{"formula": "H-covered AlN(10-10) at a coverage of 4.3 H atoms/nm², starting from the clean surface", "case": "surface unit cell of 0.93 nm²", "xc": "r²SCAN+rVV10", "remark": "from a provisional projection", "average N-Al back-bond ICOHP before surface modification (bonds that stay intact, surface N that receives 1 added H) [eV]": -6.81, "⟨ICOHP⟩ of intact N–Al backbonds, after modification, surface N with 1 added H [eV]": -5.45}
{"formula": "amorphous InGaZnO4 of low density (5.53 g/cm³)", "case": "O atom (bonded to 2 In and 2 Zn at 1.96 to 2.17 Å), defect-free, quenched sample 1", "xc": "HSE06 on r²SCAN geometries", "remark": "such values missed their lab check; a learned potential made the glass", "¹⁷O quadrupolar coupling constant C_Q [MHz]": 3.46}
{"formula": "Si0.5Ge0.5(100)-(2×1), with one H on each dimer atom, then modified (H replaced by F: 1.6 per nm²)", "case": "recoil ejection of F from the surface, F recoil perpendicular to and away from the surface, outermost site, 1 F–Si surface bond, cell area 1.22 nm², 0 K", "xc": "r²SCAN", "F–Si internuclear separation for the bond holding it to the surface before the recoil is applied [Å]": 1.62, "Bader charge on the kicked F atom before the kick [e]": -0.86}
{"formula": "copper (Cu)", "sg": "Fm-3m", "case": "freestanding 0.72-nm-thick (100)-oriented thin film, thickness: 4 atomic layers, adsorbate: Cl (ordered, top side only), coverage: 7.8 atoms/nm²", "xc": "RPBE on rescaled r²SCAN geometries", "remark": "not checked against measurements", "surface binding energy per adsorbed Cl atom with respect to ½ Cl2 (negative if favourable, not ZPE-corrected) [eV]": -1.65}
{"formula": "nitrided GeO2 layer on (001)-oriented Ge", "case": "Ge atom (bonded to 2 O at 1.78 Å and 2 Ge at 2.42 to 2.46 Å; 1.0 Å into the Ge from the interface) in a stack", "xc": "PBEsol ΔSCF on HSE06 geometries", "remark": "atoms' shifts narrowly missed their lab check; one small model of the interface", "Ge 2p binding energy shift relative to the average inside the Ge layer [eV]": 0.80, "initial-state contribution to the Ge 2p core-level shift relative to the mean line inside the Ge [eV]": 0.18, "final-state contribution to the Ge 2p core-level shift relative to the mean line inside the germanium [eV]": 0.62}
{"formula": "gas-phase ion-pair formation e⁻ + SnMe3Et → SnMe2Et⁺ + CH3⁻ + e⁻", "xc": "PBE0-D3(BJ)//ωB97X-D3(BJ)", "remark": "not checked against measurements", "thermochemical threshold at 0 K [eV]": 9.17}
{"formula": "gas-phase reaction [BH2(NEtMe)]2 → 2 BH2(NEtMe)", "xc": "a collision-limit estimate on ωB97M(2)//PBE0-D3(BJ)", "remark": "not checked against measurements", "log10 k_∞ (s⁻¹), upper bound, 200 °C": 12.0}
{"formula": "rock-salt tin antimonide", "sg": "Fm-3m", "case": "r2SCAN-relaxed structure", "xc": "PBEsol + Boltzmann transport with a constant relaxation time", "remark": "the same calculation in r2SCAN missed its lab check on Hall coefficients for a constant mean free path; without dispersion, so weakly bound layers or chains may lie too far apart", "ordinary low-field Hall coefficient R_H at 295 K (negative for electrons) [×10⁻¹⁰ m³/C]": -1.33}
{"formula": "4H-carborundum", "sg": "P63mc", "case": "Mg substituting for C (MgC), at the 2a Wyckoff position with 4 Si nearest neighbours, average distance 1.89 Å", "xc": "r²SCAN with HSE06 band edges", "remark": "a further charge may be stable", "max. stable charge state q [e]": 4, "lowest thermodynamically stable charge state [e]": 0.00}
{"formula": "substitutional O at a lattice site 1.9 Å below the ferromagnetic Co(0001) surface", "case": "O moves off-site on relaxation", "xc": "r²SCAN+rVV10 on rescaled rev-vdW-DF2 geometries", "remark": "the same calculation in rev-vdW-DF2 missed its lab check on pure metals; metastable, as the impurity lies over 1 eV lower away from the site", "substitutional defect formation energy E_f (μ_O from gas-phase H2O minus H2, μ_Co from the ferromagnetic elemental solid) [eV]": 3.02, "E_segr from a like site at 4.0 Å depth to this site (negative if exothermic) [eV]": 0.07}
{"formula": "H-terminated Si(100)-(2×1) (one H per dimer atom)", "case": "band of the antisymmetric Mo-O stretch of O bonded to Mo (one mode per cell) at the reacting site after the step Si-H* + MoO2Cl2 → Si-MoO2Cl* + HCl, 1.2 nm² supercell", "xc": "rev-vdW-DF2", "remark": "not checked against measurements; the product may have lower forms", "integrated IR absorption intensity per cell, polarised along the surface normal [km/mol]": 9.0}
{"formula": "reaction Mo(N(CH3)2)4* + H* → Mo(N(CH3)2)3* + HN(CH3)2* on Mo(321)", "xc": "RPBE//rev-vdW-DF2", "remark": "the barrier may be far too high, as the path may not begin at the reactant's lowest pose; only an estimate, as no saddle converged; further bonds break past the saddle", "transition-state energy relative to the separately adsorbed reactants [eV]": 0.85}
{"formula": "clean Ge(111)-(2×2) adatom reconstruction", "case": "reaction SiH2Cl2(g) → SiHCl2* + H* (dissociative adsorption; SiHCl2 goes to the Ge rest atom and H to the Ge adatom) at an adatom and the nearest rest atom (bare Ge and bare Ge), surface cell area 1.66 nm²", "xc": "transition-state theory on RPBE//r²SCAN+rVV10", "remark": "r2SCAN+rVV10 missed its lab check on barriers", "base-10 logarithm of the per-site rate (s⁻¹, per free site) of barrier crossing from the gas at 1 Torr and 300 °C": -8.2, "base-10 logarithm of the per-site rate (s⁻¹, per free site) of barrier crossing from the gas at 1 Torr and 400 °C": -6.8, "base-10 logarithm of the per-site rate (s⁻¹, per free site) of barrier crossing from the gas at 1 Torr and 500 °C": -5.8}
{"formula": "the reaction CHNH* → HCN* + H* on Al-terminated Al3Ti(110)", "xc": "optB88-vdW//rev-vdW-DF2", "remark": "the same calculation in rev-vdW-DF2 missed its lab check", "intrinsic activation energy of the surface step, from the adsorbed reactant [eV]": 1.05}
{"formula": "AlS monolayer of the GaSe structure type on a polar single-layer α-In2Se3 substrate", "case": "2×2 on √3×√3 cells, rotated by 30°, the polar layer strained to fit, the polar layer's dipole away from GaSe-type AlS, which lies on its sixfold side", "xc": "rev-vdW-DF2", "remark": "not checked against measurements", "valence band edge of GaSe-type AlS relative to the vacuum below the polar layer [eV]": -5.257, "conduction band offset (GaSe-type AlS's edge minus the polar layer's) [eV]": 1.338, "conduction band edge of GaSe-type AlS relative to the vacuum below the polar layer [eV]": -3.333}
{"formula": "TS1 (Ge(OH)2F-OGe(OH)3 + H3PO4, Ge–O cleavage, GeO2 cluster model, aq.)", "case": "3 further explicit waters, etchant at 1 mol/L, associative path; at this point: Ge-O forms", "xc": "ωB97M-V/SMD//B3LYP-D4", "Ge-O WBO (bond to leaving group)": 0.78, "partial charge on the central Ge from IAO population analysis [e]": 1.84, "IAO charge on the leaving O [e]": -0.93, "WBI(Ge–O, forming)": 0.08}
{"formula": "the reaction Al(CH3)3* + RuF5* → Al(CH3)3F* + RuF4* on Ru(0001)", "xc": "r²SCAN+rVV10//rev-vdW-DF2", "remark": "the same calculation in rev-vdW-DF2 missed its lab check; a lower path, on which other bonds change too, may exist; no saddle, as the path falls straight to the products; further bonds break past the saddle", "barrier along the proposed path, relative to the separately adsorbed reactants [eV]": 0.40}
{"formula": "the aqueous cleavage of the Si-N bond of SiF3-NHSiH3 (a cluster model of silicon nitride) by F⁻", "case": "no further explicit waters, etchant at 1 mol/L, associative path", "xc": "DLPNO-CCSD(T)/CBS//B3LYP-D4 plus ωB97M-V/SMD solvation", "remark": "this method missed its lab check; with so few waters the separated reactants lie too high, so the etchant seems too reactive", "free energy of the pre-reaction complex with respect to the isolated reactants at 25 °C [kJ/mol]": -22.7, "activation free energy from the separated reactants to the first transition state (Si–F bond formation) at 25 °C [kJ/mol]": -8.8, "ΔG of the adduct intermediate with respect to the separate reactants at 25 °C [kJ/mol]": -116.6, "Gibbs free energy of the product complex relative to the separated reactants at 25 °C [kJ/mol]": 92.8}
{"formula": "ordered Ge0.25Si0.75", "sg": "P-4m2", "case": "Co substituting for Si (CoSi), ordered alloy, Wyckoff 1c, site NN: 4 Si, d_avg = 2.36 Å", "xc": "r²SCAN", "remark": "this charge state isn't settled", "shortest Co–Si separation, defect charge -1 [Å]": 2.18, "displacement of Co from the lattice site in charge state -1 [Å]": 0.27}
{"formula": "TiSi2(001) (C54, bare) vs. SiO2 (amorphous, 4.1 OH/nm²)", "case": "initial uptake of tricarbonyl(trimethylenemethane)ruthenium after the inhibitor (dimethylamino)trimethylsilane (100 Pa; a layer with a one-molecule gap in each cell wherever it stays), gas-phase precursor at a pressure of 10 Pa", "xc": "transition-state theory on optB88-vdW//r²SCAN+rVV10 (no better than guessing on published processes)", "remark": "r2SCAN+rVV10 missed its lab check on sticking probabilities; first steps on ideal surfaces, not a film's selectivity; one patch of a glass that a learned potential made; the limits are for a further step that takes 1 s or no time; the reference surface relaxed to a lower form; the slab has a lower form; this approach missed its lab check on selectivity; uptake on SiO2 is rough; uptake on TiSi2(001) is rough", "lower-bound log₁₀ uptake-rate ratio, TiSi2(001)/SiO2, at 250 °C": 13.7, "upper limit of log10 of the uptake rate on TiSi2(001) over that on SiO2 at 250 °C": 15.8}
{"formula": "EI fragmentation SeCl(NH2) + e⁻ → [NH2]⁺ + SeCl + 2e⁻ (gas phase)", "xc": "r²SCAN-D4//ωB97X-D3(BJ)", "remark": "not checked against measurements", "thermochemical threshold at 0 K [eV]": 13.57}
{"formula": "V_Si at the Nb/Si-terminated C40 NbSi2(11-20) surface", "case": "without reconstruction, thermodynamically most stable termination", "xc": "RPBE", "remark": "not checked against measurements; its lowest form is Si vacancy plus Si on Nb's site plus Nb on Si's site; this ideal face wouldn't be stable in equilibrium", "effective formation energy for the stoichiometric composition of the bulk at 300 °C, relative to that bulk [eV]": 1.23}
{"formula": "ScCl3 + HCOOH → Sc(HCOO)Cl2 + HCl TS (protolysis, gas phase)", "case": "S = 0 pathway", "xc": "ωB97X-D3(BJ)", "d(Sc–Cl) of the breaking bond [Å]": 2.57, "MBO(Sc–Cl) for the breaking bond": 0.47, "d(H–O) of the breaking bond [Å]": 1.56, "MBO(H–O) for the breaking bond": 0.11, "length of the developing scandium–oxygen bond [Å]": 2.06, "Mayer bond order (MBO) of the Sc–O bond being formed": 0.81}
{"formula": "hafnium dioxide (HfO2)", "sg": "P42/nmc", "case": "interstitial Ta atom (Ta_i), under the most favourable growth conditions for the dopant, Δμ_Ta = 0 eV relative to the elemental phase", "xc": "r²SCAN with HSE06 band edges", "remark": "a lower state may be missing; an unsure finite-size correction; not checked against measurements", "defect formation energy of the +4 charge state for E_F at the valence band edge [eV]": -10.67}